First-principles data

1. amorphous indium-gallium oxide (1:2 In:Ga), Ga atom (bonded to 4 O; 3.61 Å from the defect) at an O vacancy holding one H (charge -1; as H on metal; the missing O was bonded to 3 Ga; nearest metals Ga at 1.9 Å, Ga at 2.1 Å, Ga at 2.4 Å, Ga at 2.7 Å and Ga at 3.4 Å): LAK on r2SCAN geometries (remark: such values missed their lab check; a learned potential made the glass; it may ionize in a larger cell; metals trap two of the electrons, and in HSE06 such forms are almost never as stable as charge +1; the sign means little, as η is near 1) C_Q(⁷¹Ga) -28.5 MHz
2. amorphous gallium-zinc oxide (5:1 Ga:Zn), Ga atom (bonded to 4 O at 1.84 to 1.89 Å) (the lower in coupling of 2 such), defect-free, melt-quenched sample 7: HSE06 on r2SCAN geometries (remark: such values missed their lab check; a learned potential made the glass) C_Q(⁷¹Ga) -15.7 MHz
3. amorphous Ga-Zn oxide (Ga:Zn = 2:1), Ga atom (bonded to 4 O; to 5 O without the defect; 2.77 Å from the defect) at an O vacancy with one H 4.1 Å away (charge -1; as H on metal; the missing O was bonded to 2 Ga and 1 Zn; the metals nearest to the vacant site are Zn at 1.3 Å, Ga at 1.4 Å, Ga at 2.5 Å, Ga at 3.3 Å and Ga at 3.7 Å): DFT (r2SCAN) (remark: such values missed their lab check; a learned potential made the glass; metals trap two of the electrons; includes a lasting rearrangement of the glass) C_Q(⁷¹Ga) -30.1 MHz, ηQ 0.54
4. amorphous Ga-Zn oxide (Ga:Zn = 1:1), Ga atom (bonded to 4 O; 3.66 Å from the defect) at an O vacancy (charge +2; the missing O was bonded to 2 Ga and 1 Zn; nearest metals Ga at 2.0 Å, Ga at 2.4 Å, Zn at 2.7 Å, Ga at 3.5 Å and Ga at 3.7 Å): HSE06 on r2SCAN geometries (remark: such values missed their lab check; a learned potential made the glass) C_Q(⁷¹Ga) -21.3 MHz